Q: What does MACE-MPA-0 (machine-learned potential) give for AuCoO2 in R-3m?
A: The volume is 11.7 Å³ per atom.

Q: What does MACE-MPA-0 (machine-learned potential) give for TaW5Mo in Fmm2?
A: The bulk modulus is 344 GPa.

Q: What does HSE06 give for the point defect Ru_Zn in ZnMoO4 in P2/c (1 in every 4 substituted)?
A: The theoretical widest gap near the Fermi level is 1.943 eV and the theoretical gap between filled and empty levels is 1.430 eV.
In experiments on undoped ZnMoO4 (wolframite, P2/c), the band gap is 3.22 eV.

Q: What does EAM (force field) give for Fe5Co2Ni5 in C2/m?
A: The shear modulus (Hill average) is 51.89 GPa, the Young's modulus (Hill average) is 139.2 GPa, the highest zone-centre vibration of the computed cell is 304.9 cm⁻¹, the Poisson's ratio (Hill average) is 0.341, the longitudinal speed of sound in a polycrystal is 5.037 km/s and the transverse speed of sound in a polycrystal is 2.473 km/s.

Task: estimate the OFR2 result for half-Heusler TiNiGe (remark: doubtful: it includes the strain energy of another functional's geometry).
Answer: formation energy -0.75 eV per atom

Task: estimate the HISS result for the (11-20) surface of Ir2BiO6 in P-31m (5.3 Å film) (remark: not the ground state; doubtful).
Answer: electron affinity 5.89 eV

Task: estimate the r2SCAN result for La3Al2Sn2 (010) in Immm (t_film = 11.4 Å).
Answer: surface energy 1.15 J/m²

Q: What does SOGGA give for the neutral point defect Ru_Ti (site 3 of 3) in Ti5Ru2C3 in R-3m (supercell size: 40 atoms, reference: pure elements) (remark: doubtful: it includes the strain energy of another functional's geometry)?
A: The formation energy is 1.47 eV.

Task: estimate the r2SCAN+rVV10 result for BaCaBiBr (10-11) in R-3m (t_film = 13.5 Å).
Answer: ionization potential 3.73 eV

Q: What does r2SCAN+SOC give for the (010) surface of Ru3CuAl8 in Immm (4.2 Å film)?
A: The density of states within about 0.2 eV of the Fermi level is 0.381 states/eV per atom.

Q: What does r2SCAN give for Cs2Al2P2S (010) in C2/m (t_film = 5.9 Å)?
A: The surface energy is 0.49 J/m².

Task: estimate the r2SCAN+D3(BJ)-ATM result for SrInN in P4/nmm.
Answer: formation energy -0.65 eV per atom